Calculated properties

Crystal	Symmetry	System	Method	Remark	Result
MgO	Fm-3m	Al on Mg's site next to N on O's site	HSE06 hybrid DFT	-	E$_{bind}$ (Fermi energy at mid-gap, positive means attraction) 0.88 eV; E$_{bind}$ (Fermi energy at the conduction band edge, positive means attraction) 0.88 eV; E$_{bind}$ (neutral pair from neutral constituents, positive means attraction) 4.98 eV
CaGeSiO5	C2/c	P on Si's site, in the growth that favours it most	r²SCAN with HSE06 band edges	further charges may be stable	defect formation energy ΔH$_{D}$,q (q = +1, E$_{F}$ = E$_{V}$) -2.72 eV; defect formation energy ΔH$_{D}$,q (q = -1, E$_{F}$ = E$_{V}$) 8.68 eV
ordered CdSe$_{0.25}$S$_{0.75}$	R3m	S self-interstitial ($\mathrm{S_{i}}$), in the growth that favours it most	r²SCAN+rVV10 with HSE06 band edges	-	formation energy (E$_{F}$ = E$_{g}$/2) 1.56 eV
Lu$_{0.5}$Tb$_{0.5}$VO$_{4}$	I4$_{1}$/amd	random solid solution	r2SCAN meta-GGA	-	mixing energy 1.8 meV per atom; interaction parameter of mixing Ω$_{mix}$ 0.044 eV per shared site; density ρ 5.96 g/cm³; excess volume over the linear Vegard interpolation between end members 0.0 %